Simulation summary

Within DD-r2SCAN, the point defect F_i in zinc-blende Si0.5Ge0.5 (ordered alloy, lowest-energy configuration for each charge state) (remark: the same atoms are lower as another defect; not checked against measurements) is found to have a transition level above valence band (+1/-1) of 0.32 eV, a pressure coefficient of the transition level's height above the valence band (+1/-1) of -30 meV/GPa and a pressure coefficient of the transition level's depth below the conduction band (+1/-1) of 14 meV/GPa.
Within r2SCAN with HSE06 band edges, As on O's site in tetragonal BaTiO3 (P4mm) (on the 1b site with 2 Ti neighbours at a mean 2.05 Å) (remark: the perfect host is probably unstable at 0 K; an unsure finite-size correction; the host's gap is unsure; this method missed its lab check) is found to have a transition level above valence band (+5/+3) of 1.53 eV and a transition level below conduction band (+5/+3) of 1.78 eV.
Within HISS, Pb on Ga's site in wurtzite GaN (P63mc) (net spin 0 μB at charge +1 and 1 μB at charge 0) (remark: this method missed its lab check) is found to have a transition level above valence band (+1/0) of 3.21 eV and a transition level below conduction band (+1/0) of 0.85 eV.
isolated bismuth adatom on an unsupported 2H-WSe2 monolayer was studied in hybrid DFT (HSE06) (remark: such values missed their lab check), where its transition level above valence band (+1/0) equals 0.17 eV, its transition level below conduction band (+1/0) equals 1.90 eV and its transition level relative to the vacuum level (+1/0) equals -5.30 eV.
Within r2SCAN with HSE06 band edges, the point defect As_O in ferroelectric orthorhombic O2Zr (substitutional site 4a, first coordination shell 3 × Zr and 1 × O, average site-to-neighbour distance 2.23 Å) (remark: an unsure finite-size correction; the host's gap may be too narrow; this method missed its lab check) is found to have a transition level above valence band (+5/+3) of 2.24 eV and a transition level below conduction band (+5/+3) of 3.26 eV.
A P_Si-N_O pair in low quartz (O2Si) (lowest-energy configuration for each charge state) was studied in hybrid DFT (HSE06) (remark: not checked against measurements), where its transition level above valence band (+1/0) equals 1.63 eV, its pressure coefficient of the transition level's height above the valence band (+1/0) equals 27 meV/GPa and its pressure coefficient of the transition level's depth below the conduction band (+1/0) equals 78 meV/GPa.
Within DD-r2SCAN, an O_i-Al_Ga pair in GaInO4Zn (#10) (ordered cation sublattice, most stable configuration taken separately for each charge state) (remark: not checked against measurements) is found to have a transition level above valence band (+1/0) of 1.25 eV, a pressure coefficient of the transition level's height above the valence band (+1/0) of -21 meV/GPa and a pressure coefficient of the transition level's depth below the conduction band (+1/0) of 44 meV/GPa.
Ti interstitial inside the layer of free-standing monolayer 1T-HfS2 was studied in dielectric-dependent range-separated hybrid r2SCAN (remark: the same atoms are lower as another defect; such values missed their lab check), where its transition level above valence band (+2/+1) equals 1.64 eV, its transition level below conduction band (+2/+1) equals 1.41 eV, its transition level relative to the vacuum level (+2/+1) equals -5.85 eV, its transition level above valence band (+1/0) equals 2.28 eV, its transition level below conduction band (+1/0) equals 0.77 eV and its transition level relative to the vacuum level (+1/0) equals -5.21 eV.